DFT-PBEsol run on Li2Pt in P6/mmm (remark: not checked against measurements; the lattice has imaginary phonons at 295 K in one or more functionals) finished: SF, summed over both spins = 23.4 Å⁻², vF (Fermi-surface average) = 9.07 ×10⁵ m/s, N(EF) = 0.236 states/(eV atom)
r2SCAN-D4//ωB97X-D3(BJ) run on gaseous TiHF, name: fluorohydridotitanium (remark: the singlet is spin-contaminated, so the true gap is probably about twice this) finished: singlet–triplet electronic energy gap (ES − ET) = 0.41 eV
optB88-vdW//rev-vdW-DF2 run on loss of one H atom from adsorbed CH3CHOH to the Ir(111) surface, leaving CH2CHOH* and H* (remark: not checked against measurements) finished: reaction energy relative to isolated adsorbed species, without coadsorbate interactions = -0.14 eV
DFT-r2SCAN run on Hf (hafnium metal) in P63/mmc, substitutional Ru (remark: not checked against measurements) finished: Ru defect formation energy (reference: elemental bulk Ru) = 0.10 eV
transition-state theory with Eckart tunneling on PBE0-D3(BJ)//ωB97X-D3(BJ) run on the gas-phase reaction HN(CH3)2 + SiCl(OSiH3)3 → HCl + Si(OSiH3)3(N(CH3)2), second reactant: a molecular model of a chloride; surface modeled: silica (remark: not checked against measurements; overstated, as the saddle lies below the reactants) finished: common logarithm of the high-pressure limiting rate coefficient in cm³ molecule⁻¹ s⁻¹ at 100 °C = -18.3, common logarithm of the high-pressure limiting rate coefficient in cm³ molecule⁻¹ s⁻¹ at 200 °C = -18.0, common logarithm of the high-pressure limiting rate coefficient in cm³ molecule⁻¹ s⁻¹ at 300 °C = -17.8, common logarithm of the high-pressure limiting rate coefficient in cm³ molecule⁻¹ s⁻¹ at 400 °C = -17.5
rev-vdW-DF2//r2SCAN+rVV10 run on clean (-111) facet of m-HfO2, etch step *HfF + HF(g) → *HfF-F + H (on 1 O) (HF splitting its H-F bond; once the site has reacted with 1 HF), surface unit cell of 1.31 nm² (remark: not checked against measurements; a higher saddle may lie on the way; the saddle covers only a later part of the step) finished: energy barrier from the start of the reaction path = 0.09 eV, saddle-point energy relative to the separated reactants = -1.20 eV
DFT-r2SCAN run on In-Ga-O in the amorphous phase (In:Ga at. ratio 3:1), O atom (of a hydroxyl; neighbours In at 2.14 Å (which has 6 O), In at 2.31 Å (6 O); H at 0.968 Å; 0.97 Å from the defect) at interstitial H (charge -1; as a hydroxyl; nearest metals In at 2.6 Å, Ga at 2.8 Å, Ga at 2.8 Å, In at 2.9 Å and Ga at 3.0 Å) (remark: such values missed their lab check; a learned potential made the glass; it may ionize in a larger cell; metals trap two of the electrons, and in HSE06 such forms are almost never as stable as charge +1) finished: NQCC C_Q for ¹⁷O = -7.34 MHz, asymmetry parameter of the nuclear quadrupole interaction = 0.32
r2SCAN+rVV10 run on bare W(110), reaction [C5H7O2]* + Ru(tmm)(CO)3 → [C5H7O2]Ru(tmm)(CO)2* + CO (Ru(tmm)(CO)3 = tricarbonyl(trimethylenemethane)ruthenium) at a full inhibitor layer of acetylacetone (enol) (bound by Hacac → C5H7O2* + ½ H2; 2.7 per nm²), 1.48 nm² cell finished: transition-state Ru–O distance (reacting atoms) = 3.15 Å, transition-state Ru–C distance (reacting atoms) = 5.44 Å